Computed values

- SSe2Sm2 (space group Pnma), anion: S: r²SCAN+rVV10 energy change on hydrolysis to give H2S -0.48 eV per H₂O